amorphous-phase InGaZnO₄, O atom (neighbours Ga at 1.83 Å (which has 4 O), Zn at 2.06 Å (5 O), In at 2.12 Å (5 O), Zn at 2.14 Å (5 O)), no defects, quench #5, broadening = 1 eV, energy calibrated to expt. ZnO peak
functional: LAK with a full core hole on r2SCAN geometries
remark: not checked against measurements; a learned potential made the glass
peak cross-section of the O K-edge absorption (1st of 2 peaks): 1.33 Mb
peak cross-section of the O K-edge absorption (2nd of 2 peaks): 0.40 Mb